DFT results

1. manganese disulphide (MnS2) (Pa-3): MACE-MPA-0 (machine-learned potential) formation enthalpy -0.50 eV atom⁻¹; vs lab value: MnS2 (hauserite, Pa-3): formation enthalpy = -223.8 kJ/mol, or -0.7732 eV/atom (298.15 K)
2. platinous sulfide (PtS) (P42/mmc): PET-OMat-S (machine-learned potential) Voigt–Reuss–Hill shear modulus 33.89 GPa, E_Hill 92.39 GPa, elastic modulus C11 168.5 GPa, elastic modulus C12 38.88 GPa, elastic modulus C13 104.6 GPa, elastic modulus C33 255.3 GPa
3. InAl2PAs2 (I-4m2), at 1 GPa: PBEsol (remark: without LO-TO splitting) highest optical phonon frequency at Γ 402 cm⁻¹
4. Zn3P2 (P-3m1): r²SCAN density of electronic states g(E) within roughly 0.2 eV on either side of the Fermi level 0.147 states/eV per atom
5. AsGaB2N4 (Pm): PBEsol mass per unit volume 5.244 g/cc, mean nearest-neighbour (NN) spacing 1.681 Å, unit cell dimension a 4.872 Å, lattice parameter b 2.761 Å, cell parameter along the c axis 5.262 Å, lattice angle β of the conventional cell 96.11 °
6. Ca-Sc-Ga compound CaScGa8 (C2/m): PET-OMat-S (machine-learned potential) (remark: without LO-TO splitting) highest optical phonon frequency at Γ 244 cm⁻¹
7. zinc-blende aluminium arsenide, -0.75% biaxial strain parallel to (001): PBEsol0 calculated minimum vertical band gap 3.227 eV; vs lab value: unstrained AlAs (F-43m): smallest direct gap = 3.0 eV (298 K)
8. ordered GeS0.5Se0.5 (R-3m): PBEsol bulk modulus B_0 69 GPa
9. AgBiPI (R3m): r²SCAN+D4 V/N 26.8 Å3/atom
10. MnPTe3 (C2/m): SevenNet-l3i5 (machine-learned potential) (remark: doubtful: it includes the strain energy of another functional's geometry) formation enthalpy -0.03 eV atom⁻¹
11. Ti3Ta3C4Si2 (P3m1): PET-OMat-S (machine-learned potential) bulk modulus B_0 210 GPa
12. Pb2ZrTiO6 (Pmm2), +3.6% biaxial strain in the (001) plane, other dimensions held: PBE total energy per atom referenced to zero strain 27.78 meV/atom, average in-plane stress (tensile positive) 7.981 GPa